Calculated properties

compound  space group  system  theory  remark  result
a-Al2O3 with OH coverage of 7.2 nm⁻²  -  Cl atom (bonded to Si; accepting 2 H bonds from O) of intact adsorbed SiH3Cl, coverage 0.90 per nm²  r²SCAN ΔSCF on r²SCAN+rVV10 geometries  its lab check passed, but had no case like this; one small patch, and a learned potential made the glass; the surface is metastable, as it has a lower form; a bond of the surface opens  Cl 2p3/2 binding energy (referenced to the vacuum level of the adsorbate-free surface, calibrated to one measured line) 203.42 eV
BuNH2 adsorbed on TiN(111), with a full layer of O in the places of the next N  -  coverage 1.08 per nm², intact  r²SCAN+rVV10  an idealized termination; a bond of the surface opens  slab deformation energy 1.40 eV; adsorbate strain energy (distortion/interaction analysis) 0.09 eV; adsorbate-surface interaction energy E_int at the adsorbed geometry -2.62 eV; nonlocal dispersion component of E_ads -0.32 eV
amorphous In-Zn oxide (In:Zn = 1:3)  -  O atom (bonded to 2 In and 1 Zn at 1.94 to 2.16 Å), defect-free, quenched sample 2  HSE06 on r²SCAN geometries  such values missed their lab check; a learned potential made the glass  oxygen-17 quadrupolar coupling C_Q 4.72 MHz
surface reaction ScBr2* + H* ⟶ ScBr* + HBr* on the Al/Sc-terminated Al3Sc(111) slab  -  -  rev-vdW-DF2  this method missed its lab check; no saddle was found on the path  energy of the highest point on the proposed path relative to the reactants adsorbed separately 2.86 eV
gaseous C2H4  -  10 Pa in 100 Pa of N2  unimolecular rate theory on ωB97M(2)//PBE0-D3(BJ)  the same calculation in ωB97M-V missed its lab check on main-group rates; faster routes may be missing  log10 of the upper limit to the total single-step unimolecular decomposition rate in s⁻¹ at 100 °C -49.3; log10 of the upper limit to the total single-step unimolecular decomposition rate in s⁻¹ at 200 °C -35.7; log10 of the upper limit to the total single-step unimolecular decomposition rate in s⁻¹ at 300 °C -27.0; log10 of the upper limit to the total single-step unimolecular decomposition rate in s⁻¹ at 400 °C -20.8
amorphous TiO2 with 4.1 OH per nm²  -  reaction Hf(OtBu)4 → Hf(OtBu)3* + OtBu* (Hf(OtBu)4 = tetrakis(tert-butoxo)hafnium), 1.46 nm² cell  optB88-vdW//r²SCAN+rVV10  not checked against measurements; one patch of a glass that a learned potential made; the product is barely a minimum  energy of the adsorbed products relative to the separated reactants -2.36 eV
surface-bound C2H2 on aluminum-terminated θ-CuAl2(001)  -  -  r²SCAN+rVV10//rev-vdW-DF2  the same calculation in rev-vdW-DF2 missed its lab check on binding energies  Gibbs free energy change on adsorption (harmonic) at 200 °C and 10 Pa -1.24 eV; Gibbs free energy change on adsorption (harmonic) at 300 °C and 10 Pa -0.99 eV; Gibbs free energy change on adsorption (harmonic) at 400 °C and 10 Pa -0.74 eV
Zr-doped InGaZnO4 (R3m, 6.25% of In sites, 7.7×10²⁰ cm⁻³)  -  crystal with Ga and Zn in separate layers, periodic array of neutral dopants, at the undoped r2SCAN lattice, no spin-orbit coupling  TASK on r²SCAN geometries  the same calculation in HSE06 missed its lab check  theoretical E_g(doped) − E_g(undoped), taken between host-like band edges 0.012 eV
5-fold site on the GaF3(01-12) surface  -  reaction GaCl* + F* + HCl(g) → GaCl2* + HF(g) at a top Ga atom (originally bonded to 5 F), 2.01 nm² cell  HSE06-D3(BJ)//r²SCAN+rVV10  not checked against measurements; a state may be metastable  energy change on ligand uptake 0.16 eV
cubic Mo3Si (trimolybdenum silicide)  Pm-3n  freestanding 0.48-nm-diameter nanowire oriented along the [100] direction, 6 atoms per repeat, as Mo4Si2, 300 K, current along the wire  r2SCAN meta-GGA  not checked against measurements  ballistic quantum conductance at ΔE_F = -0.2 eV 3.15 G₀; ballistic quantum conductance at ΔE_F = -0.1 eV 0.293 G₀; ballistic quantum conductance at ΔE_F = +0.1 eV 0.298 G₀; ballistic quantum conductance at ΔE_F = +0.2 eV 1.97 G₀
aqueous cleavage of the Si-O bond of Si(OH)F2-OSiH3 (a cluster model of SiO2) by water (helped by acetic acid)  -  3 further explicit waters, etchant at 1 mol/L, associative path  ωB97M-V/SMD//B3LYP-D4  this method missed its lab check  E_el(INT3, adduct) − E_el(separated reactants) -21.4 kJ/mol; electronic energy of TS4 (Si–O bond cleavage) relative to the separated reactants -17.5 kJ/mol; electronic energy of the product complex relative to the isolated reactants -30.1 kJ/mol
3-monolayer WS2 film with AbA–BcB–CaC stacking order  -  sites lettered from the bottom, anions in capitals  rev-vdW-DF2  not checked against measurements  mean electrostatic potential at the atomic positions in layer 2 referenced to that in layer 1 (bottom layer counted first) -52.4 mV; mean electrostatic potential at the atomic positions in layer 3 referenced to that in layer 2 (bottom layer counted first) -68.8 mV
amorphous SiO2 with 4.1×10¹⁴ OH/cm²  -  reaction Ru(PhEt)(Et-chd) → Ru(PhEt)* + Et-chd (Ru(PhEt)(Et-chd) = (1-ethyl-1,4-cyclohexadiene)(ethylbenzene)ruthenium) at a full inhibitor layer of (dimethylamino)trimethylsilane (bound by SiMe3(NMe2) + H* → SiC3H9* + C2H7N; 2.8 per nm²), less one molecule per cell,, 1.45 nm² cell  ωB97M-V//r²SCAN+rVV10  not checked against measurements; a spectator ligand has slipped on or left its metal; one patch of a glass that a learned potential made; the slab has a lower form  energy of the separated products relative to the separated reactants 1.97 eV
low-density amorphous InGaZnO4 (5.24 g/cm³)  -  Zn atom (bonded to 4 O; 3.55 Å from the defect) at an O vacancy holding two H (charge 0; as two H on metals; the missing O was bonded to 2 Ga and 1 Zn; nearest metals Zn at 1.7 Å, Ga at 2.0 Å, Ga at 2.7 Å, Zn at 2.8 Å and Zn at 3.5 Å)  LAK on r²SCAN geometries  such values missed their lab check; a learned potential made the glass; includes a lasting rearrangement of the glass  C_Q(⁶⁷Zn) -16.5 MHz
non-crystalline Ga2O3  -  Ga atom (neighbours O at 1.88, 1.88, 1.96 and 2.34 Å; H at 1.55 Å; nearest metal Ga at 2.99 Å; 1.55 Å from the defect) at an O vacancy holding one H (charge 0; as H on metal; the missing O was bonded to 3 Ga; nearest metals Ga at 1.7 Å, Ga at 1.9 Å, Ga at 2.5 Å, Ga at 3.3 Å and Ga at 3.3 Å)  r2SCAN meta-GGA  a learned potential made the glass; this form is never the stable one in HSE06  s-orbital spin population in the atom's PAW sphere 0.017 electrons; p-orbital spin population in the atom's PAW sphere 0.017 electrons; net spin of d character in the atom's projector augmented-wave sphere 0.007 electrons
insertion ZnCl2(g) + SiH2(g) → Zn(SiH2Cl)Cl(g)  -  -  r²SCAN-D4//ωB97X-D3(BJ)  -  Δ_rH(298 K) -248.3 kJ/mol